{"compound": "Rb₂SnO₃", "space_group": "Cmcm", "method": "HSE06", "calculated minimum direct energy gap [eV]": 4.01, "calculated band gap with SOC [eV]": 4.01}
{"compound": "MnIn₂F₆", "space_group": "P1̄", "method": "HSE06", "calculated minimum direct energy gap [eV]": 3.81, "calculated band gap with SOC [eV]": 3.57}
{"compound": "zinc blende Ge₀.₅Si₀.₅", "method": "HSE06", "calculated minimum direct energy gap [eV]": 2.55}
{"compound": "BiSbTe₂S", "space_group": "R3m", "method": "HSE06", "calculated minimum direct energy gap [eV]": 0.83}
{"compound": "Li3SbO4", "space_group": "P2/c", "method": "HSE06", "calculated minimum direct energy gap [eV]": 5.25, "calculated band gap with SOC [eV]": 5.15}
{"compound": "Ga₂Sn₂S₅", "space_group": "Pna2₁", "method": "HSE06", "calculated minimum direct energy gap [eV]": 2.40}
{"compound": "ordered Ta₁.₅Nb₀.₅S₃", "space_group": "P6₃22", "method": "HSE06", "calculated minimum direct energy gap [eV]": 0.65}
{"compound": "CuInTeS", "space_group": "I2₁2₁2₁", "method": "r2SCANh", "calculated minimum direct energy gap [eV]": 0.85, "calculated band gap with SOC [eV]": 0.73, "ρ_calc [g/cm3]": 5.51, "E_hull (compound itself excluded from the hull) [meV per atom]": 50}
{"compound": "hexagonal CePO₄", "method": "HSE06", "calculated minimum direct energy gap [eV]": 4.72}
{"compound": "Mg2C3", "space_group": "Pnnm", "experiment": "density 2.21 g/cm³ (X-ray density)", "method": "HSE06", "calculated minimum direct energy gap [eV]": 3.54, "ρ_calc [g/cm3]": 2.24, "E_hull (compound itself excluded from the hull) [meV per atom]": 162}
{"compound": "MgSn₂O₃", "space_group": "Pnma", "method": "HSE06", "calculated minimum direct energy gap [eV]": 2.04}
{"compound": "Sr₃Al₃N₅", "space_group": "P1̄", "method": "r²SCAN", "calculated minimum direct energy gap [eV]": 2.89}
{"compound": "ordered In₁.₅Ga₀.₅O₃", "space_group": "R3̄", "method": "HSE06", "calculated minimum direct energy gap [eV]": 3.07}
{"compound": "BaZn₂As₂", "space_group": "Pnma", "method": "HSE06+D3", "calculated minimum direct energy gap [eV]": 0.71, "ρ_calc [g/cm3]": 6.29, "E_hull (compound itself excluded from the hull) [meV per atom]": -131}
{"compound": "Ag₂GeTeS₂", "space_group": "Cc", "method": "HSE06", "calculated minimum direct energy gap [eV]": 1.39}
{"compound": "YMoO₃", "space_group": "Pnma", "method": "r2SCANh", "calculated minimum direct energy gap [eV]": 2.53, "calculated band gap with SOC [eV]": 2.53, "ρ_calc [g/cm3]": 6.38}
{"compound": "YO(OH)", "space_group": "P21/m", "method": "HSE06", "calculated minimum direct energy gap [eV]": 5.85}
{"compound": "pyrochlore Sc₂Ge₂O₇", "method": "PBE0", "calculated minimum direct energy gap [eV]": 6.50, "ρ_calc [g/cm3]": 5.23, "E_hull (compound itself excluded from the hull) [meV per atom]": 19}
{"compound": "LiNb13O33", "space_group": "C2/m", "method": "r2SCANh", "calculated minimum direct energy gap [eV]": 3.51, "calculated band gap with SOC [eV]": 3.07, "ρ_calc [g/cm3]": 4.41, "E_hull (compound itself excluded from the hull) [meV per atom]": 20}
{"compound": "YPS", "space_group": "Pnma", "method": "HSE06", "calculated minimum direct energy gap [eV]": 0.86}
{"compound": "Zn₃Al₂SeS₅", "space_group": "R3", "method": "HSE06", "calculated minimum direct energy gap [eV]": 3.42, "calculated band gap with SOC [eV]": 3.34, "ρ_calc [g/cm3]": 3.42, "E_hull (compound itself excluded from the hull) [meV per atom]": 34}
{"compound": "Cu2SiSe3", "space_group": "Cc", "method": "HSE06", "calculated minimum direct energy gap [eV]": 1.45}
{"compound": "PtTeO4", "space_group": "P42/m", "method": "HSE06", "calculated minimum direct energy gap [eV]": 2.41}
{"compound": "Ba₃Y₂O₆", "space_group": "I4/mmm", "method": "HSE06", "calculated minimum direct energy gap [eV]": 3.99}